Calculated properties

| Compound | Space group | Case | Theory | Remark | Isotropic hyperfine coupling constant of ¹⁸¹Ta [MHz] |
|---|---|---|---|---|---|
| monoclinic hafnium dioxide | P21/c, no. 14 | S_O–Ta_Hf center, charge -1, spin 1, on the O site with 3 Hf at a mean 2.08 Å, about C1 symmetry, nucleus: Ta with 6 O at 2.14 to 2.24 Å and 1 S at 2.33 Å, part of the defect and with the most spin | HSE06 | transition-metal guests' couplings missed their lab check; much of the isotropic part may be the PAW potential's error; the PAW potential made test molecules' isotropic parts too large; the orbital term is left out, and may be large; the isotropic part lacks core polarization; in a test radical the isotropic part was over 25% off the all-electron value | -377 |